Computed values

When NaClO3 (P213) is measured, the C44 is 11.8 GPa (cubic, single crystal). When cubic NaClO3 is calculated with revPBE+D3, the elastic constant C33 is 52.4 GPa, the elastic constant C44 is 11.6 GPa and the elastic constant C66 is 11.6 GPa.
When Zr (P63/mmc) is measured, the bulk modulus is 89 GPa. When alpha-Zr (P6_3/mmc) is calculated with vdW-DF2, the bulk modulus is 89 GPa.